diamond cubic silicon, complex of an Al substitutional and the Cr interstitial (Al_Si–Crᵢ), charge +1, spin 2, about Cs symmetry, nucleus: Si with 4 Si at 2.33 to 2.36 Å, 4.88 Å from the atom with the most spin
functional: PBEsol on HSE06 geometries
remark: the isotropic part lacks core polarization
isotropic ²⁹Si hyperfine coupling a: -6.66 MHz
axial ²⁹Si hyperfine coupling b (A∥ = a + 2b): -0.88 MHz

4H-silicon carbide, B incorporated on the C sublattice (B_C), 4H polytype, charge 0, spin 1/2, on the quasi-cubic site of C, about C1 symmetry, nucleus: Si with 3 C at 1.89 to 1.90 Å and 1 B at 1.92 Å, 1.92 Å from the atom with the most spin, mean of 2 alike
functional: DFT-HSE06
remark: the isotropic part lacks core polarization
isotropic ²⁹Si hyperfine coupling a: 20.8 MHz
axial ²⁹Si hyperfine coupling b (A∥ = a + 2b): 0.36 MHz

β-silicon nitride, complex of a Si-on-N antisite and a N vacancy (Si_N–V_N), charge -3, spin 1/2, on the N site with 3 Si at a mean 1.74 Å and the N site with 3 Si at a mean 1.74 Å, about C1 symmetry, nucleus: Si with 2 N at 1.79 to 1.83 Å and 2 Si at 2.18 to 2.34 Å, 2.34 Å from the atom with the most spin
functional: DFT-HSE06
remark: the isotropic part lacks core polarization
isotropic ²⁹Si hyperfine coupling a: -87.6 MHz
axial ²⁹Si hyperfine coupling b (A∥ = a + 2b): -12.9 MHz